Simulation summary

## tantalum(III) nitride (TaN) (P-6m2), (10-10) cleavage with O replacing N atoms at the fracture plane, WC-type structure, 2.95 O per nm² or 1 per 4 primitive cells of the plane, neutral cell, cut between atomic planes 1.70 Å apart, with N outermost on one side and Ta on the other
PBEsol on rescaled r2SCAN geometries results
remark: not checked against measurements; may be of another magnetic state; the clean faces are a reconstruction, which may need heat to form
change in relaxed ideal work of fracture per O atom (energy at the new surface minus that in the bulk, negative if embrittling): -2.46 eV
relative change in relaxed cleavage energy compared with the pristine crystal: -28.0 %
relaxed W_sep (total for the two surfaces): 3.02 J m⁻²